Crystal & Symmetry & Method & Remark & Energy of mixing from Ge3Si3N8 and Ge3Sn3N8 in the C2 structure [meV/atom] \\
\hline
monoclinic Ge$_{3}$SnSi$_{2}$N$_{8}$ & C2, no. 5 & HSEsol & doubtful: it includes the strain energy of another functional's geometry & 16.11 \\